ordered CuIn0.5Ga0.5SeS (space group Fmm2) was studied in PET-OMat-S (machine-learned potential), where its bulk modulus K equals 63 GPa. Zr4NiPd (space group I422) was studied in r²SCAN+rVV10, where its heat of formation equals -0.4 eV atom⁻¹. Within AM05, Cu5Sn (space group R32) is found to have a DOS near E_F (about ±0.2 eV) of 0.289 states/eV per atom. Within DFT-r2SCAN, AuCoSe2 (space group P63/mmc) is found to have a DOS near E_F (about ±0.2 eV) of 0.090 states/eV per atom. Within B3PW91, Be4IrAl (space group F-43m) is found to have a theoretical E_g^dir of 1.836 eV. BaHfIrAl (space group F-43m) was studied in DFT (LDA), where its reflectivity R(λ = 589 nm) equals 64.98 %, its refractive index at 589 nm equals 3.916, its 589 nm extinction coefficient equals 4.535, its refractive index at 193 nm equals 1.340 and its 193 nm extinction coefficient equals 2.413. Within rVV10, ScInSb2S6 (space group R3m) (-1.5% biaxial strain in the (0001) plane) is found to have a strain energy of 4.061 meV atom⁻¹ and a ⟨σ_∥⟩ (tension positive) of -1.849 GPa. Ti3Pt3Pb2Si (space group P3m1) was studied in WC (remark: doubtful: it includes the strain energy of another functional's geometry), where its heat of formation equals -0.6 eV atom⁻¹. VGaF6 (space group R-3) (+2.25% biaxial strain in the (0001) plane, other dimensions held) was studied in SevenNet-l3i5 (machine-learned potential) (remark: without LO-TO splitting), where its highest Γ-point phonon frequency equals 645 cm^-1. Within BLYP, TaRuIrCu (space group Pmmm) is found to have a DOS near E_F (about ±0.2 eV) of 0.916 states/eV per atom and a mean Fermi velocity ⟨v_F⟩ of 2.821 10⁵ m/s. Within r²SCAN-L, CsSiTe3 (space group P-1) (remark: doubtful) is found to have a direction-averaged hole mass m_h (harmonic mean) of 1.060 m_e. HfTeH2 (space group R-3m) was studied in optB88-vdW, where its heat of formation equals -0.6 eV atom⁻¹. TiCu3Zn4 (space group P4/mmm) was studied in DFT-PBEsol (remark: without LO-TO splitting), where its highest Γ-point phonon frequency equals 277 cm^-1. Ni3Ga2Al (space group P4/mmm) was studied in r²SCAN+rVV10, where its DOS near E_F (about ±0.4 eV) equals 0.444 states/eV per atom. Within Tersoff (force field), 4H-germanium (-2.4% uniaxial strain along [11-20], other dimensions held) is found to have a lowest optical phonon frequency at Γ (imaginary shown as negative) of 75.93 cm^-1. Within mBEEF, La2CuGa (space group Pmm2) is found to have a heat of formation of -0.4 eV atom⁻¹. Within MACE-MPA-0 (machine-learned potential), RuWO4 (space group I41md) is found to have a lowest optical phonon frequency at Γ (imaginary shown as negative) of 109.0 cm^-1. Within DFT-PBEsol, KLiTe (space group Pnma) is found to have a direction-averaged hole mass m_h (harmonic mean) of 0.639 m_e, a G_Hill of 14.83 GPa, a Young's modulus E in the Hill approximation of 36.32 GPa, a ν_VRH of 0.224 and a longitudinal acoustic velocity (polycrystalline average) of 3.492 km/s. VPtO4 (space group I41md) was studied in AM05 (remark: not the ground state), where its net magnetization equals 0.0 μB/atom. Within DFT-PBEsol, Ca4TeSeF4 (space group Cmmm) (+3% biaxial strain in the (001) plane, other dimensions held) is found to have a strain energy of 13.15 meV atom⁻¹ and a ⟨σ_∥⟩ (tension positive) of 3.621 GPa. Within DFT-r2SCAN, Ag3NbSe4 (space group P-43m) (remark: without LO-TO splitting) is found to have a highest Γ-point phonon frequency of 282 cm^-1. TaRu5Si4 (space group P4/mmm) was studied in PET-OMat-S (machine-learned potential), where its heat of formation equals -0.6 eV atom⁻¹. ordered NaVBr2.5Cl0.5 (space group Amm2) was studied in r²SCAN+rVV10 (remark: not the ground state), where its V/N equals 28 Å³/atom. Within HSE12s, W2P3 (space group P-6m2) is found to have a bulk modulus K of 210 GPa.